Computed values

## TiMnSiO5 in No. 2
HSE06, on the structure from r²SCAN+U results
high-frequency dielectric constant ε∞: 3.97

## V2NiO6 in No. 14
HSE06, on the structure from r²SCAN results
high-frequency dielectric constant ε∞: 6.05

## InBiTl2Se4 in No. 166
r2SCAN results
high-frequency dielectric constant ε∞: 13.31
frequency of the lowest-lying optical mode: 31 cm⁻¹
frequency of the highest optical mode at the Γ point (LO–TO splitting included): 188 cm⁻¹
refractive index for light polarised along the slowest principal axis: 3.79
average Born effective charge of In: 4.55 e

## GdLaO3 in No. 33
HSE06, on the structure from r²SCAN results
high-frequency dielectric constant ε∞: 4.07

## wurtzite LiF in P63mc
r2SCAN results
high-frequency dielectric constant ε∞: 1.83
minimum optical phonon frequency at q = 0: 152 cm⁻¹
frequency of the highest optical mode at the Γ point (LO–TO splitting included): 690 cm⁻¹
average frequency of the IR-active modes: 445 cm⁻¹
experiment: LiF (Fm-3m): electronic permittivity 1.9 (from n squared)

## Cu2B2TeSe3 in No. 4
HSE06 results
high-frequency dielectric constant ε∞: 8.02
minimum optical phonon frequency at q = 0: 66 cm⁻¹
frequency of the highest optical mode at the Γ point (LO–TO splitting included): 644 cm⁻¹

## V2CaO6 in No. 12
r²SCAN+U results
high-frequency dielectric constant ε∞: 4.68
minimum optical phonon frequency at q = 0: 140 cm⁻¹
frequency of the highest optical mode at the Γ point (LO–TO splitting included): 980 cm⁻¹
frequency of the softest polar mode: 140 cm⁻¹
birefringence Δn at zero frequency: 2.27

## BSO4F in P3
r2SCAN results
high-frequency dielectric constant ε∞: 2.14
minimum optical phonon frequency at q = 0: 212 cm⁻¹
frequency of the highest optical mode at the Γ point (LO–TO splitting included): 1457 cm⁻¹

## MoFe2O6 in No. 60
PBEsol+U, on the structure from r²SCAN+U results
high-frequency dielectric constant ε∞: 9.42

## monoclinic WO3 in No. 14
r²SCAN+U results
high-frequency dielectric constant ε∞: 5.25
frequency of the lowest-lying optical mode: 35 cm⁻¹
frequency of the highest optical mode at the Γ point (LO–TO splitting included): 1075 cm⁻¹
refractive index for light polarised along the slowest principal axis: 2.43
max. principal BEC of W: 10.13 e
experiment: electronic permittivity 5 (300 K)

## Cu3VO6 in Cmc21
HSE06, on the structure from r²SCAN+U results
high-frequency dielectric constant ε∞: 4.76

## BiTlTe2 in No. 227
r2SCAN results
high-frequency dielectric constant ε∞: 25.28

## WSc2O6 in No. 150
r²SCANh results
high-frequency dielectric constant ε∞: 4.61
minimum optical phonon frequency at q = 0: 68 cm⁻¹
frequency of the highest optical mode at the Γ point (LO–TO splitting included): 867 cm⁻¹

## pyrochlore Gd2Ge2O7
HSE06, on the structure from r²SCAN results
high-frequency dielectric constant ε∞: 4.06

## Ti3Bi2La2O12 in No. 41
r²SCANh results
high-frequency dielectric constant ε∞: 5.37
minimum optical phonon frequency at q = 0: -121 cm⁻¹
frequency of the highest optical mode at the Γ point (LO–TO splitting included): 866 cm⁻¹

## AlBe3AsTe3 in No. 31
HSEsol results
high-frequency dielectric constant ε∞: 7.38
minimum optical phonon frequency at q = 0: 66 cm⁻¹
frequency of the highest optical mode at the Γ point (LO–TO splitting included): 557 cm⁻¹

## Au2MgO4 in No. 88
r²SCANh results
high-frequency dielectric constant ε∞: 6.25
minimum optical phonon frequency at q = 0: -77 cm⁻¹
frequency of the highest optical mode at the Γ point (LO–TO splitting included): 703 cm⁻¹

## ScCaAsF2 in No. 156
HSEsol results
high-frequency dielectric constant ε∞: 5.47
minimum optical phonon frequency at q = 0: 124 cm⁻¹
frequency of the highest optical mode at the Γ point (LO–TO splitting included): 484 cm⁻¹
birefringence Δn at zero frequency: 1.83
frequency of the softest polar mode: 124 cm⁻¹

## Al3O7P in No. 157
r2SCAN results
high-frequency dielectric constant ε∞: 2.50
minimum optical phonon frequency at q = 0: 192 cm⁻¹
frequency of the highest optical mode at the Γ point (LO–TO splitting included): 1315 cm⁻¹

## TiZrZn2N4 in No. 26
r2SCAN results
high-frequency dielectric constant ε∞: 6.94
minimum optical phonon frequency at q = 0: 107 cm⁻¹
frequency of the highest optical mode at the Γ point (LO–TO splitting included): 792 cm⁻¹
average frequency of the IR-active modes: 405 cm⁻¹

## VGaO4 in No. 205
r2SCAN results
high-frequency dielectric constant ε∞: 3.15
minimum optical phonon frequency at q = 0: 20 cm⁻¹
frequency of the highest optical mode at the Γ point (LO–TO splitting included): 1046 cm⁻¹

## Mg2B2O5 in P21/c
r2SCAN results
high-frequency dielectric constant ε∞: 2.69
frequency of the lowest-lying optical mode: 103 cm⁻¹
frequency of the highest optical mode at the Γ point (LO–TO splitting included): 1571 cm⁻¹
Pekar factor 1/ε∞ − 1/ε_0: 0.223

## Gd2W3O12 in Pbcn
HSE06, on the structure from r²SCAN results
high-frequency dielectric constant ε∞: 2.59

## Nb2NiO6 in No. 136
HSE06, on the structure from r²SCAN+U results
high-frequency dielectric constant ε∞: 5.48

## johachidolite AlCaB3O7
r2SCAN results
high-frequency dielectric constant ε∞: 3.00
minimum optical phonon frequency at q = 0: 107 cm⁻¹
frequency of the highest optical mode at the Γ point (LO–TO splitting included): 1400 cm⁻¹

## InP
HSE06+D3 results
high-frequency dielectric constant ε∞: 8.87
minimum optical phonon frequency at q = 0: 315 cm⁻¹
frequency of the highest optical mode at the Γ point (LO–TO splitting included): 358 cm⁻¹
experiment: electronic permittivity 9.6 (table mostly at 300 K)

## Ta2NiO6 in No. 60
HSE06, on the structure from r²SCAN+U results
high-frequency dielectric constant ε∞: 4.53

## TaZr3O3NS4 in No. 4
r2SCAN results
high-frequency dielectric constant ε∞: 7.88
minimum optical phonon frequency at q = 0: 82 cm⁻¹
frequency of the highest optical mode at the Γ point (LO–TO splitting included): 779 cm⁻¹

## Be3Lu4O9 in No. 14
r²SCAN0 results
high-frequency dielectric constant ε∞: 3.19
minimum optical phonon frequency at q = 0: 26 cm⁻¹
frequency of the highest optical mode at the Γ point (LO–TO splitting included): 1182 cm⁻¹

## LaHgGaTiO6 in Pc
r²SCANh results
high-frequency dielectric constant ε∞: 5.35
minimum optical phonon frequency at q = 0: 52 cm⁻¹
frequency of the highest optical mode at the Γ point (LO–TO splitting included): 774 cm⁻¹

## WMgErLiN4 in No. 7
r2SCAN results
high-frequency dielectric constant ε∞: 5.26
minimum optical phonon frequency at q = 0: 82 cm⁻¹
frequency of the highest optical mode at the Γ point (LO–TO splitting included): 894 cm⁻¹
average frequency of the IR-active modes: 303 cm⁻¹

## SrLaTiTaO4N2 in P21
HSE06 results
high-frequency dielectric constant ε∞: 6.06
minimum optical phonon frequency at q = 0: 76 cm⁻¹
frequency of the highest optical mode at the Γ point (LO–TO splitting included): 939 cm⁻¹